Simulation summary

Crystal; Space group; Case; Theory; Remark; Result
oxidation of the Ge–Si bond in the SiGe cluster model Ge(OH)F2-SiH3 by HO2⁻ in water; -; 3 further explicit waters, etchant at 1 mol/L, a second alternative to the lowest path found, multistep oxidation; PBE0-D3(BJ)/SMD//B3LYP-D4; "this method missed its lab check; ωB97M-V's barriers for Ge and SiGe are far above those from measured etch rates"; Gibbs free energy of activation ΔG‡ at 25 °C for the greatest climb from the reactants or any previously reached minimum 119.7 kJ/mol
single W atom adsorbed on Os(0001); -; -; RPBE; the same calculation in r2SCAN+rVV10 missed its lab check on barriers; minimum activation energy for surface diffusion by hopping 0.674 eV
monoclinic HfO2; P21/c; C on O's site next to Sn on Hf's site, on the O site with 3 Hf neighbours at a mean 2.08 Å, net spin 0 μB at charge +2 and 1 μB at charge +1, in a metastable form at charge +2; DD-r²SCAN; "a lower electronic state was found; one charge is never the lowest (negative U); the host also self-traps holes; such values missed their lab check"; "vertical PL energy, valence band hole captured by the defect at q = +1 1.30 eV; vertical hole photoionization energy of the defect in charge state +2 4.01 eV"
β-Si3N4(0001) functionalized with 6.0 NH2 and 6.0 NH per square nanometer; -; "reaction N-SiH2I* + NH2 → N-SiH2(NH2)* + I (ligand's substitution by a radical; following N-H* + SiH2I2 → N-SiH2I* + HI; the grafted Si is bonded to one NH of the surface), 1.50 nm² cell"; HSE06-D3(BJ)//r²SCAN+rVV10 with a ωB97M-V cluster correction; "not checked against measurements; the products apart lie too high, without the free I atom's spin-orbit coupling"; net energy change from isolated reactants to isolated products -1.10 eV
slab model of the monoclinic ZrO2 (001) surface (P21/c, free-standing, 6 cation layers); -; 2×1 cell, bare, doped with 1 Mg for Zr and 1 O vacancy per 54 Å² cell, dopants in the middle layers; r²SCAN+rVV10; "not checked against measurements; the doped film is only metastable"; "solution energy of magnesium for host + rock-salt MgO → Mg-doped host + monoclinic ZrO2 1.516 eV per Mg; magnitude of the dopant-induced change in the vacuum potential step across the slab 0.25 eV"
Mo; Im-3m; randomly placed S atoms on Mo sites, 12.0 per 100 lattice sites, atoms at rest, averaged over directions; PBEsol + Kubo-Greenwood; -; "ρ0 82.8 μΩ·cm; specific residual resistivity of the defects ρ0/c 6.9 μΩ cm per % of sites"
hydroxylated hexagonal La2O3(0001), with 10.0 OH per nm²; -; "Hf atom (in C4H13HfN2O; bonded to O and 2 N, and to 3 O of the surface) of the adsorbed product of the step O-Hf(NMe2)3* + H2O → O-Hf(NMe2)2(OH)* + HNMe2 (earlier: Hf(NMe2)4 binds at O-H and loses NMe2 as HNMe2), coverage 0.83 per nm²"; HSE06 ΔSCF on r²SCAN+rVV10 geometries; "not checked against measurements; one of several forms of this termination; the surface is metastable, as it has a lower form; the product may have lower forms; a little less sure, as it converged slowly; less sure for a transition metal in a compound"; Hf 4f7/2 core-level shift referenced to Hf bound to 4 N in gaseous TDMAH -1.32 eV
reaction Ni(EtCp)* + H* → Ni* + EtCpH* on Al-terminated Ni2Al3(10-11); -; EtCpH: 1-ethylcyclopentadiene; harmonic transition-state theory on r²SCAN+rVV10//rev-vdW-DF2; "the same calculation in rev-vdW-DF2 missed its lab check on barriers; the surface itself rearranges; the saddle is only one stage's, and another may be higher; a lower minimum than the products' lies just after the saddle; DFT didn't follow the whole path"; log10 kb (s⁻¹ per site, unit coverages) at 300 °C -1.5